Simulation summary

formula; space group; case; functional; remark; result
4H-SiC; P63mc; Sc on Si's site next to interstitial C, 4H polytype, charge -1, on the Si site with 4 C at 1.88 to 1.89 Å and the C site with 4 Si at 1.89 Å, atom: C with 1 C at 1.35 Å, 1 Si at 1.72 Å and 1 Sc at 2.10 Å, part of the defect; r2SCAN ΔSCF; such values missed their lab check; initial-state contribution to the C 1s core-level shift relative to the average over C sites in the perfect crystal 0.10 eV
monoclinic HfO2; P21/c; Ca on Hf's site next to interstitial H, net spin 1 μB at charge 0 and 0 μB at charge -1; DFT-HSE06; "one charge is never the lowest (negative U); the host also self-traps holes; such energies were too low in their lab check"; vertical excitation energy from the VBM to the defect level, initial charge state 0 2.24 eV